Computed values

transition-state theory on HSE06-D3(BJ)//r2SCAN+rVV10 run on amorphous InGaZnO4 with 6.9 OH/nm², reaction O-H* + O-GaMe2* → (O)2GaMe* + CH4 (later ligand exchange; following O-H* + GaMe3 → O-GaMe2* + CH4; the grafted Ga is bonded to two O of the surface), cell cross-section 1.16 nm² parallel to the surface (remark: r2SCAN+rVV10 missed its lab check on barriers; one patch of a glass that a learned potential made; other bonds change too) finished: log10 of the rate coefficient for crossing the barrier, in s⁻¹, at 100 °C = -5.8, log10 of the rate coefficient for crossing the barrier, in s⁻¹, at 200 °C = -1.9, log10 of the rate coefficient for crossing the barrier, in s⁻¹, at 300 °C = 0.7, log10 of the rate coefficient for crossing the barrier, in s⁻¹, at 400 °C = 2.5
optB88-vdW//r2SCAN+rVV10 run on amorphous SiO2 with 4.1 OH/nm², reaction C2H6ClOSi* + H* → C2H7ClOSi at a full inhibitor layer of dichlorodimethylsilane (bound by SiMe2Cl2 + H* → SiC2H6Cl* + HCl; 2.8 per nm²), cell footprint 1.45 nm² (remark: r2SCAN+rVV10 missed its lab check on layers' densities and losses; one patch of a glass that a learned potential made; the slab has a lower form) finished: E_a = 1.81 eV, ΔE_r (products adsorbed on the surface) = 1.74 eV, ΔE_r (gaseous product desorbed) = 2.52 eV, product desorption energy = 0.78 eV